Q: What does r2SCAN ΔSCF on HSE06 geometries give for an O atom (bonded to 1 H at 0.97 Å and 3 Hf at 2.21 to 2.83 Å; bonded to the added H; 1.8 Å into the amorphous HfO2 from the interface) at an O vacancy with added H (charge +3; 0.9 Å into the amorphous HfO2 from the interface) in a stack of all-amorphous HfO2-on-SiO2 stack (remark: atoms' shifts narrowly missed their lab check; one small model of the interface; includes a wider rearrangement of the stack; atoms move off their sites; the passivant doesn't stay bonded at the defect)?
A: The O 1s XPS peak shift toward higher binding energy from the average position inside the amorphous HfO2 before the defect is introduced is 2.43 eV.

Q: What does DD-PBE0 on HSE06 geometries give for the Ca_Ga–As_N center in GaN (charge +2, spin 1/2, about C1 symmetry, nucleus: Ga with 3 N at 1.88 to 1.89 Å, 2.79 Å from the atom with the most spin) (remark: the isotropic part lacks core polarization)?
A: The ⁶⁹Ga isotropic hyperfine coupling is -10.7 MHz and the ⁶⁹Ga anisotropic hyperfine parameter b (A∥ = a + 2b) is 6.04 MHz.

Task: estimate the r2SCAN+rVV10 result for the reaction BCl* → B* + Cl* (decomposition of an adsorbed fragment; the group's Cl moves to a surface Ge atom that is two bonds from its site) bridging the two atoms of one dimer (Ge and Ge) on otherwise clean Si(001)-2×1, with its top layer of Ge (2.36 nm² cell) (remark: the reference surface isn't in its lowest form).
Answer: TS bond length of the new Cl-Ge bond 2.33 angstrom and TS bond length of the scissile B-Cl bond 2.64 angstrom

Task: estimate the PBEsol on r2SCAN geometries result for the point defect Be_Si in Ti3SiC2 (P6_3/mmc) (remark: not checked against measurements).
Answer: solution energy of Be relative to bulk Be and bulk Si 1.49 eV

Task: estimate the transition-state theory on r2SCAN+rVV10 result for the etch step (*O)2SiF(OH) + HCl(g) → (*O)2SiClF + H2O(g) (HCl replacing OH) on amorphous SiO2 with 4.1 OH per nm² (at a site where one Si atom starts bonded to F at 1.59, O at 1.59, O at 1.61, O at 1.63 Å, 1.45 nm² cell) (remark: this method missed its lab check on barriers; one patch of a glass that a learned potential made; one site of one small amorphous model; the reference surface relaxed to a lower form; the surface is metastable, as it has a lower form).
Answer: log10 of the surface reaction rate constant in s⁻¹ at 25 °C, from the adsorbed state -3.9, log10 of the surface reaction rate constant in s⁻¹ at 250 °C, from the adsorbed state 2.9 and log10 of the surface reaction rate constant in s⁻¹ at 600 °C, from the adsorbed state 6.5

Q: What does ωB97M-V/SMD//B3LYP-D4 give for the aqueous cleavage of the Ge-O bond of Ge(OH)3-OGe(OH)3 (a cluster model of GeO2) by HF (no further explicit waters, etchant at 1 mol/L, associative path) (remark: this method missed its lab check; the change with temperature is unreliable)?
A: The overall free-energy barrier ΔG‡ (80 °C, largest climb from the reactants or any earlier minimum) is 74.0 kJ mol⁻¹ and the log10 k (Eyring, per bond, k in s⁻¹, 80 °C, 1 M etchant) is 1.9.

Task: estimate the DFT-HSE06 result for Cu on Dy's site in Dy2O3 (Ia-3) (on the 8a site with 6 O neighbours at a mean 2.28 Å) (remark: this method missed its lab check).
Answer: lowest thermodynamically stable charge state -2 e

Q: What does optB88-vdW//rev-vdW-DF2 give for the Ru(0001) surface step HCHO(a) → HCO(a) + H(a) (1.9 MeCp/nm² preadsorbed) (slab cell with a surface area of 1.59 nm²) (remark: the same calculation in rev-vdW-DF2 missed its lab check on clean surfaces' barriers; an adsorbed state may be short-lived)?
A: The reverse E_a relative to isolated adsorbed products is 0.65 eV.

Q: What does binary-encounter-Bethe (BEB) theory on G0W0 levels//ωB97X-D3(BJ) give for gaseous In(NHMe)3 (name: tris(methylamido)indium) (remark: not checked against measurements)?
A: The total electron impact ionisation cross-section at 10 eV is 0.716 Å², the total electron impact ionisation cross-section at 12 eV is 1.84 Å², the total electron impact ionisation cross-section at 15 eV is 3.97 Å², the total electron impact ionisation cross-section at 20 eV is 8.62 Å², the total electron impact ionisation cross-section at 30 eV is 15.3 Å² and the total electron impact ionisation cross-section at 50 eV is 21.0 Å².

Task: estimate the harmonic transition-state theory on RPBE//rev-vdW-DF2 result for the bond scission step CHC* → C2* + H* on the Al/Rh-terminated (110) facet of RhAl decorated with Al adatoms at 15.8 nm⁻² (slab cell with a surface area of 1.01 nm²) (remark: the surface itself rearranges; an adsorbed state may be short-lived).
Answer: log10 k_fwd (s⁻¹) at 200 °C -2.4, log10 k_fwd (s⁻¹) at 300 °C 0.3 and log10 k_fwd (s⁻¹) at 400 °C 2.3

Task: estimate the HSE06-D3//r2SCAN+rVV10 result for BCl3 adsorbed on Br-terminated Si(100)-(2×1) with one Br per dimer atom (adsorbed without dissociation, 0.85/nm²) (remark: not checked against measurements).
Answer: electronic adsorption energy ΔE_ads, exothermic negative -0.33 eV

Q: What does r2SCAN+rVV10//rev-vdW-DF2 give for the reaction Ti(CH3)2Cp2(g) + 2 SiHCl3(g) + 6 H2(g) → TiSi2(s) + 6 C2H4(g) + 6 HCl(g) (remark: this method missed its lab check, putting depositions too far uphill)?
A: The ΔE_rxn (electronic) is 5.99 eV, the reaction free energy at 200 °C with each gas at 1 bar is 3.64 eV, the reaction free energy at 300 °C with each gas at 1 bar is 3.07 eV and the reaction free energy at 400 °C with each gas at 1 bar is 2.51 eV.

Q: What does HSE06 ΔSCF on r2SCAN geometries give for the O_i–Cl_C center in 4H-SiC (4H polytype, charge -1, on the C site with 4 Si at 1.89 Å, atom: Cl with 4 Si at 2.08 to 2.55 Å and 1 O at 2.31 Å, part of the defect) (remark: such values missed their lab check, which had only other elements)?
A: The Cl 2p BE shift referenced to the chlorine-on-carbon defect with charge +3 is -3.55 eV.

Q: What does r2SCAN-D4//ωB97X-D3(BJ) give for the gas-phase protolysis Cu(acac)2 + (CH3)2NNH2 → Cu(CH3N(CH3)NH)(acac) + Hacac (Hacac: acetylacetone (enol), acac: acetylacetonate) (remark: the same calculation in ωB97M-V missed its lab check on transition metals' reaction enthalpies)?
A: The molar reaction enthalpy Δ_rH at T = 298 K is 72.5 kJ mol⁻¹.

Task: estimate the result of a mean-field microkinetic model on optB88-vdW//rev-vdW-DF2 (worse than guessing on published processes) for Mo thermal ALD on Mo(321) with Mo(C6H6)2 as the precursor and N2H4 as the co-reactant (doses: 10 Pa for 2 s then 100 Pa for 10 s, with 5 s purges) (remark: this model missed its lab check; every site acts as a step edge in the model; the precursor already loosens a ligand as it lands; the model has no sink for the precursor's carbon, so any that stays limits growth; saturation is unsure, as dense layers rebuild the surface; self-limited growth, with solid C favoured).
Answer: net Mo GPC at 400 °C 0.16 atoms/nm²

Task: estimate the r2SCAN+rVV10 result for the reaction N-H* + Sn(tBu)(NMe2)3 → N-Sn(tBu)(NMe2)2* + HNMe2 (first ligand exchange) on β-Si3N4(0001) with respective NH2 and NH surface densities of 6.0 and 6.0 nm⁻² (A_cell = 1.50 nm²).
Answer: product bond length r(Sn–N) for the newly formed bond 2.04 angstrom

Task: estimate the rev-vdW-DF2 on r2SCAN+rVV10 geometries result for the reaction La-O + HBr → La-Br + H-O of one molecule with one La-O bond in amorphous LaAlO3 (at one 2.32 Å bond picked for a low product, with the attacked La bonded to 6 O, and the leaving O to 4 La at angles of 108°, 112° and 126° to the bond) (remark: the same calculation in r2SCAN+rVV10 missed its lab check on reaction energies; a learned potential made the glass; other bonds change too; the search is unsure in glasses with a metal; the molecule falls apart with no barrier; the attacked bond doesn't fully break).
Answer: ΔE_r with respect to the isolated gas molecule and the empty glass host (exothermic if < 0) -1.04 eV

Q: What does rev-vdW-DF2//r2SCAN+rVV10 give for the reaction PH3(g) + CH3* → PH2* + CH4(g) (exchange with a surface group; the molecule's H atom bonds to the surface group's C atom, and the rest of the molecule stays on the surface) at a surface Ga atom at the trench's edge on GaAs (001) (beta2(2x4) reconstruction, otherwise clean) (H bonded to a neighbouring As, A = 2.55 nm² per cell) (remark: not checked against measurements)?
A: The activation energy with respect to the adsorbed reactant is 1.28 eV, the apparent barrier referenced to separated reactants is 0.65 eV and the activation energy of the reverse reaction starting from the adsorbed products is 1.07 eV.

Task: estimate the G0W0@ωB97X-D3(BJ)//ωB97X-D3(BJ) result for gaseous ZrCl4(NHMe2) (name: tetrachloro(dimethylamine)zirconium) (remark: not checked against measurements).
Answer: electron binding energy of occupied level 19, numbered downward from the highest with degenerate levels taken together 38.5 eV

Task: estimate the HISS result for substitutional Sc on an Hf site near the amorphous HfO2/amorphous InGaZn4O7 interface (distance to interface 1 = 0.7 Å, in a-HfO2, O coordination number 5) (remark: one site in one model; involves a charge at which the stack's own anions bond to each other; the same calculation in HSE06 missed its lab check).
Answer: Hubbard U of the defect level, U_eff, with q = 0 as the middle charge state -0.19 eV

Task: estimate the PBE0-D3(BJ)//ωB97X-D3(BJ) result for the gas-phase dissociative electron attachment e⁻ + VH(vinyl)3 → VH(vinyl)2 + C2H3⁻ (remark: not checked against measurements).
Answer: thermodynamic threshold (T = 0 K) 1.58 eV

Task: estimate the DFT-HSE06 result for the Zn_Ga–Sn_Ga center in β-Ga2O3 (C2/m) (lowest-energy configuration for each charge state) (remark: the supercell may bias an open shell's anisotropy; not checked against measurements).
Answer: min eig(P_ij), elastic dipole tensor, q = +1, E_F − E_VBM = 0 (positive for expansion) 9.4 eV, middle eigenvalue of the elastic dipole tensor, charge state +1, E_F at the valence band maximum (positive for lattice expansion) 11.8 eV and highest principal component of the elastic dipole tensor, P_max (charge state +1, Fermi level at the valence band maximum, positive for expansion of the host) 12.7 eV

Task: estimate the RPBE on r2SCAN+rVV10 geometries result for single Cd atom on freestanding 1H-phase MoSe2 monolayer with both Se atoms removed from each of two neighbouring columns (remark: not checked against measurements).
Answer: activation energy for penetration of the sheet from the site where it lands 0.20 eV

Task: estimate the LAK on r2SCAN+rVV10 geometries result for 2H-stacked MoTe2 (P63/mmc) in which antimony substitutes for 2.08% of the tellurium atoms (impurity density 5.4×10²⁰ cm⁻³) (bulk layered structure, periodically repeated neutral impurities, r2SCAN+rVV10 lattice of the pure host, spin-orbit coupling not included) (remark: the same calculation in HSE06 missed its lab check).
Answer: theoretical dopant-induced band-gap change ΔE_g between host-derived band edges -0.063 eV